Relaxed structures from a DFT study of Ga on Hf's site near the interface of amorphous HfO2 on amorphous InGaZnO4

They can include metastable forms and reference structures, such as a clean host or a free molecule. Learned potentials proposed many of the starting structures, and made any amorphous part.

A periodic cell (Ga21Hf39In20O160Zn20, net moment 1 μB), relaxed in r2SCAN:
260
Lattice="11 0 0 0 11 0 0 0 26.3517" pbc="T T T"
In 1.546 9.476 0.027
O 7.936 0.916 0.092
O 6.025 8.395 0.13
O 4.366 5.7 0.414
O 5.261 0.12 0.504
O 3.313 8.329 0.597
Ga 0.814 4.215 0.725
O 10.295 5.416 0.79
Zn 5.16 2.066 0.989
In 9.132 2.428 1.041
O 0.165 7.896 1.16
Zn 6.916 7.446 1.59
O 7.616 9.781 1.621
O 7.157 5.39 1.679
In 4.732 9.554 1.728
In 9.729 9.48 1.805
O 1.816 5.386 1.938
O 0.775 10.285 1.884
Zn 7.191 0.581 2.005
In 1.911 1.066 1.972
O 6.8 2.479 2.126
O 0.877 2.909 2.138
In 3.615 6.61 2.135
Ga 8.989 5.55 2.222
O 3.709 2.188 2.281
O 8.703 7.442 2.326
Ga 0.712 6.797 2.516
O 9.152 0.963 2.718
O 9.206 3.747 2.76
O 5.305 7.776 2.766
Zn 2.898 3.818 2.903
Zn 6.203 4.158 2.944
O 3.251 10.475 2.902
O 2.042 7.832 3.173
O 5.906 10.973 3.383
O 4.519 4.884 3.463
O 10.46 5.985 3.626
Ga 1.669 9.621 3.567
Zn 4.25 0.958 3.768
In 0.101 3.911 3.863
O 10.253 9.291 3.901
Zn 8.245 2.412 3.989
O 1.22 0.62 4.117
O 7.632 5.993 4.532
In 9.075 7.617 4.529
In 10.19 0.338 4.584
O 1.987 4.056 4.631
In 5.746 7.169 4.732
Ga 6.838 10.395 4.843
O 6.745 3.266 4.955
O 3.665 6.802 4.993
O 7.234 8.654 4.978
O 10.159 2.656 5.213
O 8.184 0.653 5.287
O 3.715 1.763 5.425
O 2.053 9.431 5.444
In 3.661 4.789 5.579
Ga 7.248 4.795 5.874
In 2.005 0.617 6.112
Zn 5.413 2.152 6.09
Ga 2.983 8.006 6.147
O 5.941 0.09 6.315
O 5.632 5.568 6.334
O 9.894 7.523 6.472
O 10.948 10.74 6.503
O 4.742 8.459 6.735
Zn 0.372 8.799 6.783
Ga 10.61 3.059 6.967
Ga 7.732 0.96 7.123
O 0.06 4.776 7.427
O 8.338 4.87 7.363
O 1.797 7.437 7.416
Ga 4.865 10.133 7.478
O 0.983 1.927 7.615
O 3.263 4.482 7.6
Ga 9.742 6.104 7.587
O 6.472 2.258 7.686
Zn 5.561 6.951 7.726
O 3.131 10.722 7.716
O 9.183 2.159 7.79
Zn 1.73 5.611 8.102
O 8.46 10.579 8.089
In 10.397 0.393 8.46
O 7.207 7.248 8.682
O 0.584 9.544 8.841
In 7.79 3.474 8.929
O 5.757 10.418 9.033
Zn 2.027 2.279 9.162
Ga 4.193 4.527 9.271
O 4.51 6.435 9.255
O 10.25 6.684 9.323
In 7.554 9.172 9.268
Ga 2.368 9.992 9.268
Zn 5.492 1.381 9.447
O 3.937 2.661 9.55
O 6.095 4.467 10.003
O 3.646 8.902 9.993
O 2.394 5.395 10.106
Ga 10.89 8.338 10.078
O 2.146 0.466 10.289
O 7.169 1.953 10.273
O 10.084 0.938 10.425
Ga 3.153 7.137 10.536
O 9.04 3.969 10.562
In 6.325 6.581 10.559
O 9.267 9.036 10.611
Ga 9.635 5.694 10.775
O 1.339 2.756 10.94
O 1.397 7.913 11.062
O 6.475 8.76 11.083
Ga 4.913 9.829 11.113
O 5.058 0.656 11.311
In 8.298 0.634 11.364
Zn 0.647 0.616 11.568
In 3.388 1.83 11.575
Ga 1.709 4.407 11.635
O 8.184 6.429 11.613
Zn 6.738 3.312 11.705
O 0.009 5.219 11.894
O 4.539 6.74 11.869
O 3.506 3.914 12.118
In 9.87 3.215 12.42
In 8.59 8.444 12.566
O 0.278 9.949 12.557
O 4.223 9.401 12.788
O 7.935 2.161 12.878
Ga 4.457 5.226 12.884
Ga 1.068 8.333 12.958
O 8.041 10.491 13.028
O 6.178 4.519 13.121
O 10.795 1.561 13.199
O 2.651 1.009 13.328
O 10.4 7.485 13.343
O 2.024 6.703 13.432
Zn 5.524 8.253 13.496
O 1.202 3.92 13.575
Zn 7.761 5.769 13.675
O 7.217 7.605 13.833
O 9.405 4.592 13.954
Zn 10.315 10.721 13.972
Hf 0.235 5.723 14.107
Zn 3.296 10.325 14.164
Hf 1.45 2.134 14.469
Hf 7.437 0.964 14.626
O 4.263 5.525 14.709
O 1.855 8.866 14.733
O 5.669 2.258 15.069
Hf 2.993 7.147 15.263
O 4.716 8.224 15.324
Hf 5.669 4.237 15.396
O 8.996 10.885 15.382
O 0.692 0.323 15.52
O 7.354 5.184 15.616
O 8.45 2.354 15.714
O 6.117 10.837 15.733
O 2.902 2.635 15.842
O 1.652 5.662 15.805
O 0.107 2.8 15.92
O 10.2 6.025 15.877
O 3.382 10.744 16.059
Hf 9.192 4.275 16.159
Hf 4.544 1.276 16.539
Hf 10.02 1.165 16.579
Hf 1.312 9.741 16.72
Hf 5.845 9.052 16.782
O 7.522 8.065 16.928
O 2.396 7.862 17.131
O 10.8 8.277 17.108
O 5.408 4.285 17.332
Hf 0.588 6.423 17.414
Hf 1.78 3.373 17.476
O 10.883 4.35 17.633
O 10.491 10.613 17.829
O 8.301 4.635 17.914
O 5.084 7.416 17.902
O 5.877 1.473 18.054
Hf 9.051 8.769 18.146
Hf 6.733 6.124 18.154
O 9.327 1.98 18.302
O 3.487 2.289 18.265
O 2.277 10.28 18.338
O 2.111 5.17 18.53
O 5.12 9.926 18.538
O 1.03 2.003 18.646
O 7.97 10.416 18.57
Hf 3.541 8.519 19.015
Hf 5.251 3.219 19.162
O 8.099 7.21 19.205
Hf 9.804 3.784 19.265
O 10.576 6.188 19.264
Hf 9.676 0.431 19.663
Hf 2.552 0.852 19.681
O 5.817 5.322 19.689
O 1.659 7.81 19.698
Hf 6.325 0.246 19.769
O 9.97 8.947 19.991
O 6.859 2.531 20.21
Hf 1.391 5.818 20.348
O 4.572 1.264 20.377
O 8.582 4.79 20.46
O 0.534 0.17 20.564
O 4.267 7.607 20.649
O 2.999 9.942 20.623
O 0.383 4.109 20.68
O 9.681 2.239 20.77
O 4.179 3.821 20.775
Hf 9.267 6.658 20.862
O 8.125 0.152 20.952
Hf 0.786 9.146 21.082
O 2.277 2.035 21.361
O 6.008 9.887 21.457
Hf 4.656 5.717 21.569
Hf 7.611 3.561 21.788
O 0.141 6.983 21.751
Hf 0.39 2.352 21.861
O 2.561 5.905 21.944
O 7.968 7.761 21.902
Hf 4.134 2.324 22.296
O 6.485 5.179 22.278
Hf 4.166 9.212 22.254
Hf 7.909 9.723 22.402
O 2.09 8.637 22.599
O 10.117 9.529 22.563
O 4.055 0.223 22.841
O 8.911 5.394 22.829
O 6.19 2.408 22.905
O 5.052 7.374 23.096
O 4.14 4.25 23.197
O 0.563 0.891 23.294
O 8.734 2.79 23.316
Hf 1.479 6.899 23.471
O 0.405 3.393 23.573
Hf 7.259 6.643 23.564
O 8.513 0.067 24.027
Ga 10.368 10.604 24.03
O 7.238 8.695 24.11
O 3.216 2.087 24.253
Hf 9.69 4.346 24.398
Hf 7.325 1.898 24.542
O 3.953 9.29 24.513
O 6.148 0.231 24.559
O 0.098 5.832 24.58
O 2.964 6.264 24.672
Hf 4.171 0.251 24.872
O 5.883 5.841 24.887
O 0.687 8.268 24.885
Hf 1.213 1.863 24.979
Hf 3.901 4.322 25.145
O 8.523 6.243 25.179
Hf 4.537 7.409 25.277
O 0.156 0.068 25.619
O 5.495 3.049 25.714
O 8.185 3.522 25.7
Hf 10.195 7.191 25.847
Hf 7.347 9.919 25.769
O 10.701 2.91 26.044
O 2.171 3.635 25.974
O 9.182 9 26.053
O 2.532 0.534 26.239
Zn 6.73 4.759 26.247

A periodic cell (Ga21Hf39In20O160Zn20, charge -1), relaxed in r2SCAN:
260
Lattice="11 0 0 0 11 0 0 0 26.3517" pbc="T T T"
O 7.958 0.944 0.014
In 1.545 9.485 0.04
O 6.01 8.41 0.104
O 4.351 5.715 0.406
O 5.238 0.125 0.501
O 3.313 8.346 0.603
Ga 0.805 4.211 0.727
O 10.302 5.426 0.78
Zn 5.197 2.05 1.015
In 9.085 2.422 1.029
O 0.17 7.899 1.155
O 7.167 5.424 1.64
Zn 6.943 7.506 1.58
O 7.638 9.747 1.575
In 9.709 9.465 1.805
In 4.744 9.574 1.753
O 1.819 5.391 1.931
O 0.745 10.299 1.879
In 1.915 1.065 1.978
Zn 7.212 0.537 2.084
O 6.815 2.495 2.15
O 0.902 2.917 2.143
In 3.601 6.636 2.118
Ga 8.986 5.55 2.207
O 3.72 2.186 2.301
O 8.73 7.428 2.352
Ga 0.703 6.791 2.515
O 9.162 0.991 2.74
O 9.215 3.755 2.744
O 5.305 7.774 2.754
Zn 2.9 3.825 2.894
Zn 6.176 4.189 2.853
O 3.212 10.47 2.895
O 2.027 7.832 3.181
O 5.848 10.908 3.434
O 4.526 4.908 3.462
O 10.479 5.971 3.643
Ga 1.623 9.619 3.568
Zn 4.228 0.941 3.786
Zn 8.179 2.418 3.927
In 0.098 3.9 3.862
O 10.28 9.29 3.915
O 1.206 0.623 4.127
O 7.639 5.963 4.53
In 9.084 7.603 4.523
In 10.17 0.356 4.579
O 1.993 4.053 4.631
In 5.754 7.125 4.697
Ga 6.812 10.358 4.872
O 6.748 3.226 5.011
O 3.671 6.806 5.008
O 7.229 8.617 5.004
O 10.163 2.658 5.224
O 8.166 0.621 5.296
O 3.705 1.745 5.452
O 2.035 9.428 5.454
In 3.663 4.787 5.574
Ga 7.249 4.774 5.875
In 1.989 0.614 6.114
Zn 5.41 2.139 6.098
Ga 2.981 8.011 6.153
O 5.633 5.557 6.336
O 5.944 0.075 6.359
O 9.889 7.522 6.477
O 10.931 10.745 6.508
O 4.722 8.466 6.77
Zn 0.366 8.804 6.765
Ga 10.604 3.06 6.969
Ga 7.721 0.957 7.119
O 0.053 4.774 7.446
O 8.33 4.874 7.374
O 1.789 7.441 7.423
Ga 4.848 10.134 7.508
O 0.972 1.927 7.629
O 3.26 4.482 7.601
Ga 9.736 6.104 7.589
O 6.455 2.244 7.717
Zn 5.56 6.95 7.713
O 3.115 10.732 7.733
O 9.172 2.161 7.791
Zn 1.729 5.613 8.092
O 8.444 10.592 8.121
In 10.388 0.398 8.46
O 7.2 7.247 8.686
O 0.573 9.549 8.85
In 7.786 3.471 8.929
O 5.735 10.409 9.073
Zn 2.023 2.28 9.165
Ga 4.19 4.53 9.267
O 4.508 6.438 9.253
O 10.237 6.689 9.328
In 7.546 9.168 9.274
Ga 2.354 9.993 9.276
Zn 5.493 1.389 9.453
O 3.929 2.667 9.559
O 6.088 4.466 10.005
O 3.633 8.903 10.001
O 2.394 5.396 10.109
Ga 10.883 8.339 10.079
O 2.147 0.468 10.302
O 7.169 1.958 10.286
O 10.083 0.943 10.43
Ga 3.15 7.136 10.534
O 9.037 3.969 10.564
In 6.319 6.578 10.557
O 9.26 9.037 10.619
Ga 9.63 5.694 10.777
O 1.331 2.761 10.944
O 1.389 7.908 11.063
O 6.471 8.751 11.092
Ga 4.915 9.839 11.101
O 5.059 0.668 11.325
In 8.297 0.631 11.364
Zn 0.645 0.618 11.571
In 3.385 1.835 11.579
Ga 1.705 4.412 11.635
O 8.177 6.426 11.618
Zn 6.735 3.308 11.711
O 0.007 5.225 11.894
O 4.534 6.739 11.87
O 3.495 3.915 12.132
In 9.873 3.212 12.417
In 8.581 8.442 12.569
O 0.274 9.946 12.553
O 4.225 9.407 12.781
O 7.938 2.158 12.882
Ga 4.452 5.228 12.887
Ga 1.065 8.329 12.957
O 8.019 10.486 13.023
O 6.172 4.516 13.12
O 10.793 1.558 13.2
O 2.645 1.011 13.328
O 10.395 7.486 13.348
O 2.021 6.699 13.431
Zn 5.521 8.258 13.492
O 1.19 3.918 13.576
Zn 7.757 5.765 13.675
O 7.212 7.602 13.839
O 9.404 4.589 13.95
Zn 10.322 10.717 13.973
Hf 0.231 5.722 14.109
Zn 3.296 10.325 14.159
Hf 1.448 2.133 14.472
Hf 7.43 0.957 14.621
O 4.263 5.527 14.712
O 1.855 8.866 14.726
O 5.662 2.254 15.066
Hf 2.991 7.15 15.264
O 4.715 8.228 15.325
Hf 5.665 4.232 15.399
O 8.992 10.877 15.369
O 0.692 0.324 15.508
O 7.354 5.172 15.608
O 8.442 2.347 15.708
O 6.112 10.828 15.728
O 2.899 2.639 15.841
O 1.649 5.663 15.802
O 0.099 2.799 15.92
O 10.195 6.017 15.879
O 3.369 10.75 16.05
Hf 9.192 4.265 16.158
Hf 4.542 1.271 16.54
Hf 10.014 1.157 16.569
Hf 1.314 9.745 16.721
Hf 5.859 9.039 16.785
O 7.526 8.027 16.931
O 2.397 7.864 17.127
O 10.801 8.273 17.098
O 5.406 4.281 17.332
Hf 0.584 6.422 17.416
Hf 1.78 3.374 17.48
O 10.88 4.348 17.64
O 10.512 10.611 17.803
O 8.298 4.618 17.908
O 5.09 7.41 17.9
O 5.881 1.471 18.045
Hf 6.745 6.119 18.16
Hf 9.054 8.746 18.15
O 9.32 1.952 18.293
O 3.488 2.288 18.261
O 2.284 10.286 18.334
O 2.109 5.171 18.528
O 5.123 9.924 18.523
O 7.965 10.39 18.536
O 1.029 2.013 18.652
Hf 3.549 8.519 19.018
Hf 5.256 3.213 19.166
O 8.108 7.198 19.221
Hf 9.806 3.74 19.261
O 10.573 6.217 19.259
Hf 9.705 0.391 19.659
Hf 2.564 0.851 19.689
O 5.825 5.316 19.691
O 1.665 7.814 19.692
Hf 6.338 0.245 19.759
O 9.982 9.027 19.967
O 6.87 2.522 20.2
Hf 1.388 5.824 20.347
O 4.582 1.264 20.369
O 8.58 4.752 20.443
O 0.57 0.167 20.56
O 4.273 7.6 20.641
O 3.022 9.944 20.615
O 0.366 4.121 20.678
O 9.718 2.2 20.751
O 4.196 3.818 20.782
O 8.132 0.141 20.922
Hf 9.267 6.602 20.887
Hf 0.793 9.148 21.083
O 2.287 2.048 21.357
O 6.017 9.886 21.442
Hf 4.656 5.719 21.578
O 0.143 6.986 21.74
Hf 7.59 3.562 21.795
Hf 0.401 2.353 21.865
O 2.562 5.9 21.935
O 7.988 7.756 21.89
Hf 4.146 2.324 22.311
O 6.489 5.191 22.28
Hf 4.175 9.223 22.262
Hf 7.916 9.718 22.389
O 10.142 9.52 22.549
O 2.103 8.637 22.585
O 4.068 0.229 22.841
O 8.921 5.4 22.802
O 6.195 2.407 22.895
O 5.054 7.386 23.089
O 4.146 4.253 23.204
O 0.569 0.892 23.287
O 8.759 2.798 23.283
Hf 1.492 6.903 23.473
O 0.416 3.398 23.573
Hf 7.264 6.663 23.571
O 8.532 0.073 23.963
Ga 10.378 10.592 24.022
O 7.248 8.706 24.094
O 3.219 2.084 24.255
Hf 9.694 4.353 24.388
Hf 7.383 1.86 24.529
O 3.945 9.299 24.508
O 6.157 0.228 24.556
O 0.103 5.838 24.558
O 2.967 6.271 24.662
Hf 4.183 0.255 24.887
O 5.891 5.864 24.886
O 0.717 8.27 24.881
Hf 1.212 1.862 24.984
Hf 3.896 4.328 25.159
O 8.543 6.248 25.152
Hf 4.542 7.424 25.284
O 0.164 0.066 25.604
O 8.183 3.538 25.659
O 5.471 3.078 25.752
Hf 10.21 7.204 25.832
Hf 7.366 9.93 25.793
O 10.692 2.909 26.047
O 2.163 3.638 25.972
O 9.213 9.001 25.991
O 2.526 0.544 26.243
Zn 6.725 4.754 26.231

A periodic cell (Ga21Hf39In20O160Zn20, charge -1), relaxed in r2SCAN:
260
Lattice="11 0 0 0 11 0 0 0 26.3517" pbc="T T T"
O 7.866 1.012 0.086
O 6.044 8.417 0.107
In 1.664 9.352 0.153
O 4.373 5.717 0.443
O 5.097 0.142 0.509
Ga 0.86 4.311 0.709
O 3.402 8.295 0.657
In 9.52 2.12 0.87
O 10.379 5.566 0.862
Zn 5.199 2.054 1.009
O 0.194 7.947 1.15
Zn 6.969 7.515 1.596
O 7.607 9.762 1.564
O 7.178 5.435 1.66
In 9.691 9.521 1.823
In 4.816 9.575 1.805
O 0.737 10.302 1.83
In 1.899 1.038 1.913
O 0.741 2.823 1.987
O 1.836 5.351 1.988
Zn 7.232 0.593 2.055
O 3.645 2.177 2.238
Ga 8.996 5.507 2.204
In 3.615 6.628 2.177
O 8.763 7.435 2.339
O 6.597 2.436 2.369
Ga 0.652 6.76 2.484
O 9.214 3.669 2.638
O 9.227 0.884 2.655
O 5.338 7.757 2.784
Zn 2.941 3.808 2.907
Zn 6.168 4.239 2.852
O 3.192 10.448 2.861
O 1.983 7.814 3.158
O 5.834 10.865 3.409
O 4.51 4.909 3.482
O 10.458 5.923 3.646
Ga 1.595 9.61 3.566
Zn 4.227 0.944 3.729
Zn 8.118 2.457 3.816
In 0.088 3.837 3.781
O 10.324 9.293 3.914
O 1.208 0.62 4.097
O 7.641 5.976 4.541
In 9.106 7.597 4.511
In 10.174 0.378 4.577
O 1.978 4.005 4.599
In 5.769 7.159 4.742
Ga 6.824 10.369 4.846
O 3.662 6.816 4.992
O 7.267 8.637 5.002
O 6.787 3.237 5.068
O 8.163 0.656 5.239
O 10.196 2.638 5.203
O 3.726 1.738 5.413
O 2.038 9.432 5.444
In 3.634 4.798 5.569
Ga 7.253 4.796 5.896
In 2.001 0.625 6.087
Zn 5.424 2.156 6.073
Ga 2.983 8.02 6.147
O 5.962 0.088 6.335
O 5.627 5.581 6.34
O 9.907 7.527 6.469
O 10.941 10.758 6.498
O 4.738 8.477 6.74
Zn 0.373 8.817 6.758
Ga 10.627 3.068 6.941
Ga 7.731 0.983 7.08
O 0.064 4.78 7.441
O 8.329 4.905 7.398
O 1.802 7.452 7.426
Ga 4.863 10.151 7.482
O 0.989 1.935 7.616
O 3.256 4.492 7.596
Ga 9.751 6.112 7.586
O 6.455 2.243 7.721
Zn 5.557 6.966 7.723
O 3.126 10.736 7.712
O 9.182 2.18 7.765
Zn 1.73 5.627 8.104
O 8.447 10.611 8.087
In 10.39 0.412 8.445
O 7.194 7.277 8.69
O 0.581 9.561 8.843
In 7.794 3.474 8.925
O 5.734 10.417 9.056
Zn 2.027 2.292 9.161
Ga 4.196 4.542 9.264
O 4.503 6.449 9.255
O 10.247 6.698 9.328
In 7.55 9.2 9.266
Ga 2.364 10.009 9.261
Zn 5.501 1.397 9.443
O 3.934 2.682 9.558
O 6.094 4.485 10.003
O 3.632 8.915 10.004
O 2.391 5.408 10.112
Ga 10.889 8.353 10.074
O 2.151 0.481 10.292
O 7.171 1.972 10.291
O 10.087 0.951 10.417
Ga 3.147 7.149 10.537
O 9.031 3.981 10.576
In 6.322 6.599 10.558
O 9.265 9.053 10.612
Ga 9.631 5.706 10.777
O 1.34 2.771 10.945
O 1.386 7.918 11.07
O 6.478 8.775 11.093
Ga 4.912 9.848 11.106
O 5.057 0.676 11.314
In 8.307 0.653 11.369
Zn 0.648 0.635 11.563
In 3.389 1.849 11.577
Ga 1.705 4.423 11.64
O 8.181 6.444 11.619
Zn 6.746 3.336 11.708
O 0.005 5.235 11.901
O 4.535 6.755 11.871
O 3.496 3.93 12.139
In 9.87 3.236 12.435
In 8.581 8.458 12.562
O 0.285 9.967 12.56
O 4.226 9.423 12.79
O 7.939 2.177 12.89
Ga 4.456 5.244 12.89
Ga 1.063 8.345 12.962
O 8.041 10.506 13.028
O 6.178 4.536 13.126
O 10.796 1.575 13.199
O 2.652 1.032 13.334
O 2.021 6.717 13.444
O 10.395 7.502 13.355
Zn 5.523 8.277 13.505
O 1.189 3.935 13.586
Zn 7.759 5.786 13.686
O 7.215 7.623 13.843
O 9.403 4.612 13.967
Zn 10.316 10.736 13.972
Hf 0.233 5.741 14.122
Zn 3.291 10.34 14.166
Hf 1.449 2.148 14.479
Hf 7.434 0.978 14.63
O 4.265 5.545 14.716
O 1.851 8.88 14.741
O 5.666 2.274 15.071
Hf 2.991 7.165 15.276
O 4.716 8.242 15.337
Hf 5.668 4.253 15.406
O 8.995 10.9 15.379
O 0.692 0.341 15.518
O 7.356 5.194 15.625
O 8.444 2.369 15.719
O 6.114 10.844 15.732
O 1.653 5.679 15.821
O 2.897 2.655 15.85
O 0.101 2.819 15.929
O 10.202 6.036 15.894
O 3.37 10.764 16.059
Hf 9.194 4.286 16.177
Hf 4.544 1.287 16.539
Hf 10.017 1.178 16.58
Hf 1.311 9.76 16.733
Hf 5.857 9.056 16.799
O 7.531 8.056 16.953
O 2.396 7.879 17.144
O 10.8 8.286 17.135
O 5.404 4.295 17.339
Hf 0.591 6.436 17.439
Hf 1.784 3.392 17.491
O 10.889 4.369 17.651
O 10.51 10.629 17.819
O 8.307 4.646 17.928
O 5.093 7.423 17.912
O 5.873 1.481 18.047
Hf 6.751 6.136 18.176
Hf 9.053 8.762 18.182
O 9.331 1.984 18.301
O 3.489 2.306 18.269
O 2.28 10.301 18.344
O 5.121 9.935 18.536
O 2.112 5.192 18.552
O 7.97 10.413 18.557
O 1.036 2.024 18.659
Hf 3.542 8.531 19.034
Hf 5.25 3.224 19.168
O 8.113 7.213 19.241
Hf 9.826 3.773 19.286
O 10.58 6.213 19.296
Hf 9.697 0.419 19.663
Hf 2.576 0.864 19.693
O 5.836 5.32 19.703
O 1.661 7.838 19.722
Hf 6.337 0.257 19.776
O 9.976 9.054 20.017
O 6.867 2.517 20.189
O 4.582 1.278 20.376
Hf 1.388 5.837 20.377
O 8.601 4.769 20.479
O 0.558 0.203 20.596
O 3.022 9.959 20.625
O 0.398 4.106 20.693
O 4.276 7.613 20.657
O 9.712 2.219 20.76
O 4.202 3.829 20.795
O 8.133 0.175 20.937
Hf 9.27 6.639 20.927
Hf 0.793 9.178 21.128
O 2.3 2.052 21.364
O 6.021 9.917 21.452
Hf 4.669 5.727 21.595
Hf 7.573 3.557 21.774
O 0.152 7.038 21.769
Hf 0.41 2.304 21.858
O 7.982 7.812 21.894
O 2.566 5.93 21.966
Hf 4.149 2.334 22.328
O 6.51 5.203 22.288
Hf 4.198 9.229 22.266
Hf 7.952 9.769 22.414
O 2.12 8.665 22.601
O 10.131 9.619 22.666
O 4.052 0.229 22.844
O 8.943 5.532 22.812
O 6.182 2.419 22.89
O 5.099 7.383 23.095
O 4.163 4.28 23.212
O 8.732 2.861 23.281
O 0.633 0.871 23.356
O 0.429 3.425 23.515
Hf 1.522 6.949 23.501
Hf 7.265 6.702 23.567
O 8.46 0.153 24.003
O 7.261 8.744 24.109
Ga 10.306 10.748 24.169
O 3.27 2.116 24.293
Hf 9.689 4.404 24.372
O 3.964 9.267 24.511
O 6.113 0.28 24.613
Hf 7.322 1.948 24.579
O 0.103 5.923 24.579
O 2.986 6.294 24.69
Hf 4.128 0.238 24.885
O 5.908 5.849 24.902
O 0.744 8.375 24.915
Hf 1.202 2.02 24.967
Hf 3.978 4.348 25.176
O 8.535 6.29 25.198
Hf 4.579 7.42 25.315
O 8.244 3.551 25.651
O 10.744 0.699 25.759
O 5.553 3.085 25.752
Hf 10.201 7.278 25.837
Hf 7.347 9.976 25.787
O 10.751 3.253 25.927
O 2.249 3.672 26.007
O 9.272 9.145 25.964
O 2.356 0.414 26.111
Zn 6.838 4.778 26.231
